Crystal; Symmetry; Case; Method; Remark; Result
Ca2Ti5O9; P-1; (1 2 -3) facet; r²SCAN+U; with the H2O split; "Ead of H2O on a metal(loid) cation -2.19 eV; adsorption energy difference (CO minus H2O) at a metal or metalloid cation site -0.45 eV"
NiPtO3; R-3; (0001) facet, on: cation; r²SCAN+U; -; "Ead of H2O on a metal(loid) cation -0.89 eV; Ead of NH3 on a metal(loid) cation -1.08 eV; adsorption energy difference (H2O minus NH3) at a metal or metalloid cation site 0.19 eV"
WO3; P-421m; (0 0 1) facet, on: cation; r²SCAN+U; -; "Ead of H2O on a metal(loid) cation -0.93 eV; Ead of NH3 on a metal(loid) cation -1.28 eV; adsorption energy difference (H2O minus NH3) at a metal or metalloid cation site 0.35 eV"
Li2ZnPtTi2O8; P212121; (0 1 0) facet, on: cation; DFT (r2SCAN); with the H2O split; "Ead of H2O on a metal(loid) cation -1.48 eV; adsorption energy difference (H2O minus NH3) at a metal or metalloid cation site 0.40 eV"
In2VO5; Pna21; (1 1 0) facet; r²SCAN+U; -; "Ead of H2O on a metal(loid) cation -1.24 eV; Ead of NH3 on a metal(loid) cation -1.15 eV; adsorption energy difference (H2O minus NH3) at a metal or metalloid cation site -0.09 eV"
orthorhombic HoMnO3; -; (1 0 0) facet; r²SCAN+U; -; "Ead of H2O on a metal(loid) cation -1.89 eV; Ead of CO on a metal(loid) cation -0.54 eV; adsorption energy difference (CO minus H2O) at a metal or metalloid cation site 1.35 eV"
HgCrO4; P21/c; (001) surface; DFT (r2SCAN); -; "Ead of H2O on a metal(loid) cation -0.73 eV; Ead of NH3 on a metal(loid) cation -1.06 eV; adsorption energy difference (H2O minus NH3) at a metal or metalloid cation site 0.33 eV"
CoGa5(BO3)6; P-1; (1 1 -1) facet, on: cation; DFT (r2SCAN); -; "Ead of H2O on a metal(loid) cation -1.68 eV; Ead of NH3 on a metal(loid) cation -2.24 eV; adsorption energy difference (H2O minus NH3) at a metal or metalloid cation site 0.56 eV"
CsCuMo3O10; Pnma; (1 0 1) facet; r²SCAN+U; -; "Ead of H2O on a metal(loid) cation -0.91 eV; Ead of CO on a metal(loid) cation -1.31 eV; adsorption energy difference (CO minus H2O) at a metal or metalloid cation site -0.40 eV"
orthorhombic Cr2Mo3O12; -; (1 0 0) facet; r²SCAN+U; -; "Ead of H2O on a metal(loid) cation -1.18 eV; Ead of NH3 on a metal(loid) cation -1.68 eV; adsorption energy difference (H2O minus NH3) at a metal or metalloid cation site 0.50 eV"
WMo2O8; C2/m; (100) surface; r²SCAN+U+rVV10; -; "Ead of H2O on a metal(loid) cation -0.84 eV; adsorption energy difference (CO minus H2O) at a metal or metalloid cation site 0.44 eV; Ead of CO on a metal(loid) cation -0.40 eV"
Ce4PtO9; Fmmm; (1 3 3) facet; DFT (r2SCAN); with the H2O split; "Ead of H2O on a metal(loid) cation -1.90 eV; adsorption energy difference (H2O minus NH3) at a metal or metalloid cation site 0.43 eV"
Y2HgMn4Te4O24; P21/m; (0 1 0) facet; r²SCAN+U; -; "Ead of H2O on a metal(loid) cation -1.23 eV; Ead of NH3 on a metal(loid) cation -1.78 eV; adsorption energy difference (H2O minus NH3) at a metal or metalloid cation site 0.55 eV"
ZrTi5O12; Cm; (1 1 0) facet, on: cation; DFT (r2SCAN); -; "Ead of H2O on a metal(loid) cation -1.32 eV; Ead of NH3 on a metal(loid) cation -1.44 eV; adsorption energy difference (H2O minus NH3) at a metal or metalloid cation site 0.12 eV"
Ti3SnNb2O13; P2/m; (001) surface, on: cation; r²SCAN+U; -; "Ead of H2O on a metal(loid) cation -0.69 eV; adsorption energy difference (H2O minus NH3) at a metal or metalloid cation site 0.30 eV"
Nb2O3; R-3; (10-11) facet, on: cation; DFT (r2SCAN); with the H2O split; "Ead of H2O on a metal(loid) cation -1.69 eV; adsorption energy difference (CO minus H2O) at a metal or metalloid cation site 0.75 eV"